Crystal & Functional & Remark & Result \\
\hline
rock-salt LiF(100)/cubic NaF(100) & r2SCAN+rVV10 with HSE06 band edges & - & band offset VBM(LiF) − VBM(NaF) -1.02 eV; band offset CBM(LiF) − CBM(NaF) 1.99 eV \\
hexagonal Be(0001) grown on orthorhombic Mg$_{2}$SiO$_{4}$(100), coincidence cell 2 & r2SCAN+rVV10 & - & minimum interfacial distance 1.65 Å; interface dipole Δ 2.30 eV \\
hexagonal InN(0001)A grown on monoclinic V$_{2}$O$_{5}$(001) & r2SCAN+rVV10 & - & ideal work of separation 1.49 J m⁻²; minimum interfacial distance 1.39 Å \\
MoSSe on ZrSSe & r2SCAN+rVV10 with HSE06 band edges & this method failed a lab check: barrier for holes & band offset VBM(ZrSSe) − VBM(MoSSe) -0.691 eV \\
Ni(111) on LiF(001) (rock salt structure) & r2SCAN+rVV10 & - & film–substrate separation 2.60 Å \\
Ti(0001)/fluorite-structured SrF$_{2}$(111) stack & r2SCAN+rVV10 & this method failed a lab check: a work of adhesion's change between two substrates & ideal work of separation 0.790 J m⁻²; adhesion work (no more than twice the surface energy of the metal) 0.793 J m⁻²; Young's contact angle 132 ° \\
cubic Si(110) grown on orthorhombic Ca$_{3}$SiO(100) & r2SCAN+rVV10 & - & ideal work of separation 1.93 J m⁻²; minimum interfacial distance 2.23 Å; interface dipole Δ 2.78 eV \\
Na on an AlGaAs$_{2}$(001) substrate & r2SCAN with HSE06 band edges & this method failed a lab check: a barrier's change between two contacts on one III–V crystal; this method failed a lab check: a barrier's change between two nitrides or other such compounds on Si or Ge & Schottky barrier height for electrons 0.966 eV; Schottky barrier height for holes 0.773 eV \\